{"formula": "RbGaHf2O6", "sg": "P4/mmm", "case": "+4.5% biaxial strain in the (110) plane, other dimensions held", "xc": "r2SCAN", "remark": "doubtful", "hole effective mass (harmonic mean over directions) [mₑ]": 2.018}
{"formula": "Ru3 Sn4", "sg": "R-3m", "xc": "SevenNet-l3i5 (machine-learned potential)", "single-crystal elastic constant C44 [GPa]": 20.66, "VRH Poisson's ratio": 0.413, "longitudinal sound velocity vl (polycrystalline) [km/s]": 3.915, "transverse acoustic velocity vT in polycrystalline form [km/s]": 1.509, "ΘD (elastic) [K]": 189.7}
{"formula": "Os1 Si2 V5", "sg": "P-4m2", "xc": "HSE06", "theoretical E_gap [eV]": 0.0}
{"formula": "Hf2 Se7 Te1 Zr2", "sg": "Pm", "case": "+1.5% axial strain in the [100] direction", "xc": "r2SCAN+D3(BJ)", "volume [A^3/atom]": 26}
{"formula": "NaCdI3", "sg": "R-3", "case": "+2% biaxial strain in the (0001) plane, other dimensions held", "xc": "RS-DDH", "theoretical Eg (direct) [eV]": 3.784}
{"formula": "Mg1 Nb1 O6 V1", "sg": "Cm", "xc": "HSE06", "theoretical E_gap [eV]": 4.1}
{"formula": "C2 Mo1 N4 Ru1 Ta4", "sg": "Cm", "xc": "r2SCAN", "volume [A^3/atom]": 12}
{"formula": "Mo1 Ni2 Ru3", "sg": "Amm2", "case": "-1% axial strain in the [100] direction", "xc": "rev-vdW-DF2", "volume [A^3/atom]": 13}
{"formula": "C5 Ru1 Se5", "sg": "C2/c", "xc": "HSE06", "theoretical E_gap [eV]": 1.8}
{"formula": "Fe3 Ge4 Mn1", "sg": "R3", "xc": "PET-OMat-S (machine-learned potential)", "ΔHf [eV atom⁻¹]": -0.1}
{"formula": "Mo1 Ta4 Te10", "sg": "R3m", "xc": "SG4", "theoretical E_gap [eV]": 0.0}
{"formula": "Pd1 Pt1 Si2", "sg": "P21/m", "xc": "MACE-MPA-0 (machine-learned potential)", "lowest optical phonon frequency at Γ (imaginary shown as negative) [cm^-1]": 50.43}
{"formula": "Pb3 Se1 Sn2 Te4", "sg": "Cm", "xc": "r2SCAN", "remark": "doubtful", "me* [mₑ]": 0.14}
{"formula": "Cu1 Ru1 W2", "sg": "P4/mmm", "xc": "SCAN", "theoretical E_gap [eV]": 0.0}
{"formula": "C24H15NF6O8S8", "sg": "P-1", "xc": "r2SCAN+D3(BJ)", "remark": "doubtful: the cell isn't fully relaxed; without LO-TO splitting", "highest optical phonon frequency at Γ [cm^-1]": 3235}
{"formula": "CaTiAs2O8", "sg": "C2/m", "xc": "PBEsol", "remark": "doubtful", "me* [mₑ]": 1.16}